{"formula": "double perovskite Sm2NiMnO6", "xc": "r2SCAN+U", "Curie point with 4f moments omitted [K]": 169, "molecular-field ordering temperature without the contribution of the 4f moments [K]": 246, "Weiss constant θ without 4f-electron moments [K]": 231, "energy width of the spin-wave spectrum [meV]": 111, "stiffness constant D in the magnon dispersion E = Dq² [meV Å²]": 102, "exchange stiffness A [pJ/m]": 1.8}